Simulation summary

r2SCAN with HSE06 band edges run on 2H delafossite YCuO2, Mg_{Cu} center finished: zero phonon line (hole capture at charge 0) = 2.51 eV, relaxation energy (hole capture at charge 0) = 0.76 eV, mean phonon energy (hole capture at charge 0) = 54 meV, classical barrier to nonradiative capture (hole capture at charge 0) = 1.00 eV, emission peak if radiative (hole capture at charge 0) = 1.75 eV, emission width at 300 K (hole capture at charge 0) = 0.54 eV
r2SCAN with HSE06 band edges run on Ag2InGaO4 (P-3m1), Ga vacancy (remark: further charges may be stable) finished: zero phonon line (electron capture at charge -2) = 0.47 eV, relaxation energy (electron capture at charge -2) = 0.43 eV, mean phonon energy (electron capture at charge -2) = 47 meV, lower bound on the Huang Rhys factor (electron capture at charge -2) = 9.2, classical barrier to nonradiative capture (electron capture at charge -2) = 0.00 eV
r2SCAN with HSE06 band edges run on MgSnO3 (R3c), Mg vacancy finished: zero phonon line (electron capture at charge -1) = 2.04 eV, relaxation energy (electron capture at charge -1) = 1.08 eV, mean phonon energy (electron capture at charge -1) = 56 meV, lower bound on the Huang Rhys factor (electron capture at charge -1) = 19.2, classical barrier to nonradiative capture (electron capture at charge -1) = 0.21 eV, emission peak if radiative (electron capture at charge -1) = 0.95 eV
r2SCAN with HSE06 band edges run on BaPd(SO4)2 (C2/m, #12), N_{O} center, Wyckoff position 8j (0.0, 0.26, 0.31) finished: zero phonon line (hole capture at charge -1) = 2.51 eV, relaxation energy (hole capture at charge -1) = 0.84 eV, mean phonon energy (hole capture at charge -1) = 88 meV, lower bound on the Huang Rhys factor (hole capture at charge -1) = 9.6, classical barrier to nonradiative capture (hole capture at charge -1) = 0.83 eV, emission peak if radiative (hole capture at charge -1) = 1.67 eV